Simulation summary

Within RPBE, SnSiO4 (P21) (+5.4% shear strain between [100] and [010]) is found to have a conduction-band effective mass of 0.58 m_e.
ScInN2 (No. 164) was studied in DFT (LDA), where its conduction-band effective mass equals 0.37 m_e.
Ba3HfSn2O9 (No. 123) (-1% uniaxial strain along [110]) was studied in DFT-PBEsol, where its conduction-band effective mass equals 0.25 m_e.
Within PW91, B2Te5 (No. 87) (remark: doubtful) is found to have a conduction-band effective mass of 0.41 m_e.
Within DFT-PBE, cubic CaTiO3 (Pm-3m) is found to have a conduction-band effective mass of 0.57 m_e.
Li2TaNbO6 (R3) (+2.4% uniaxial strain along [11-20]) was studied in DFT-PBEsol, where its conduction-band effective mass equals 0.96 m_e.
LaYAl2O6 (No. 123) was studied in DFT-PBE, where its conduction-band effective mass equals 0.51 m_e.
wurtzite boron phosphide (+0.5% biaxial strain in the (0001) plane) was studied in GFN1-xTB (tight binding) (remark: doubtful), where its conduction-band effective mass equals 0.55 m_e. Experimentally, unstrained BP (zincblende, F-43m) has an electron mass of 0.67 m_e (300 K).
ZrSn2S6 (C2/m) (-0.75% biaxial strain in the (001) plane) was studied in r²SCAN+D3(BJ), where its conduction-band effective mass equals 0.75 m_e.
HfGeO4 (P-4m2) was studied in DFT-r2SCAN, where its conduction-band effective mass equals 0.29 m_e.
Within DFT-PBEsol, SnSi4C5 (No. 156) is found to have a conduction-band effective mass of 0.36 m_e.
InAlO3 (No. 8) (-2.25% uniaxial strain along [001]) was studied in PW91, where its conduction-band effective mass equals 0.25 m_e.